Simulation summary

ordered W₀.₅Mo₀.₅Te₂ (P2₁/m), +1.5% shear strain between [010] and [001]
functional: DFT-PBE
average DOS within approximately ±0.4 eV of the Fermi level: 0.327 states/eV per atom

ordered W₀.₅Mo₀.₅S₂ (P-6m2), +2% biaxial strain in the (0001) plane
functional: DFT (LDA)
energy difference ΔE with respect to the unstrained lattice: 12.28 meV atom⁻¹
average in-plane stress (tensile positive): 5.752 GPa